Simulation summary

MoPd₂NiGe₂ (space group P-4m2, no. 115) by WC → density of states within about 0.2 eV of the Fermi level 1.027 states/eV per atom
LaB₂ (space group P6/mmm, no. 191) by DFT-r2SCAN → density of states within about 0.2 eV of the Fermi level 0.546 states/eV per atom, mean Fermi velocity 5.383 10⁵ m/s
HfSi (space group Cmmm), on the lattice of TiSi by LAK → density of states within about 0.2 eV of the Fermi level 0.300 states/eV per atom, mean Fermi velocity 7.148 10⁵ m/s
β-LiAl (space group Fd-3m) by AM05 → density of states within about 0.2 eV of the Fermi level 0.202 states/eV per atom, mean Fermi velocity 5.517 10⁵ m/s, shear modulus (Hill average) 39.03 GPa, Young's modulus (Hill average) 94.41 GPa, elastic constant C11 80.58 GPa, elastic constant C12 40.94 GPa